Computed values

rock-salt thallium monochloride (space group No. 225), temperature: 300; self-consistent phonons (a learned potential corrected by r2SCAN+rVV10, on DFT's structure as the potential relaxed it when warm); static ω_min in the supercell (SCPH, r2SCAN-corrected ML potential, T = 300 K): 9 1/cm; lowest cell-doubling ω_static (SCPH, 300 K, r2SCAN-corrected MLP): 10 1/cm; static frequency of the lowest Γ-point optical phonon at 300 K from SCPH with an r2SCAN-corrected potential: 78 1/cm; SCPH static frequency of the lowest Γ-point optical mode (if polar) at 300 K with an r2SCAN-corrected MLIP: 78 1/cm; anharmonicity measure σ^A at 300 K (SCPH, structure relaxed with an r2SCAN+rVV10-corrected MLIP): 0.46; vibrational free energy at 300 K from SCPH with an r2SCAN-corrected potential: -97.4 meV/atom